Simulation summary

ordered Sr0.5Ca0.5AgO2 (No. 15) was studied in DFT-r2SCAN, where its V/N equals 14 Å^3/atom.

Within DFT-PBEsol, ordered TiIn0.8Ga0.2 (No. 123) (-1.5% uniaxial strain along [110]) is found to have a V/N of 18 Å^3/atom.